First-principles data

formula; space group; functional; result
LaAgAl5; P4/mmm; DFT-r2SCAN; "plasma frequency 5.16 eV; Fermi-surface rms average of vF 7.70 ×10⁵ m/s; ρλ 15.6 ×10⁻¹⁶ Ω m²; smallest principal plasma frequency 3.93 eV; largest principal plasma frequency 5.67 eV; ρ × λ (best axis) 13.4 ×10⁻¹⁶ Ω m²"
cubic Sr6Ag16N; Im-3m; DFT-r2SCAN; "unscreened plasma energy of the conduction electrons 3.42 eV; lowest plasmon energy 8.29 eV; plasmonic FOM (−Re ε/Im ε) at 633 nm 0.99; solar absorptance αs (opaque) 30 %; T_vis of a 10 nm film 40 %; mean imaginary dielectric constant ε₂ due to interband transitions at wavelengths of 800 to 2500 nm 38"